When CsNCO (R3m) is calculated with HSE, the calculated band gap is 5.49 eV. When tetragonal Al-Ti-Ta compound AlTiTa (P4/nmm, no. 129) (constrained to the MgTiTa lattice) is calculated with HSE12s, the calculated band gap is 0.00 eV. When InGaSSe2 (Cc) (-1.5% biaxial strain in the (010) plane) is calculated with HSE, the calculated band gap is 2.11 eV. When rhombohedral YScIn2N4 (yttrium scandium indium nitride) (R-3m, no. 166) is calculated with DD-RSH-CAM, the calculated band gap is 2.93 eV.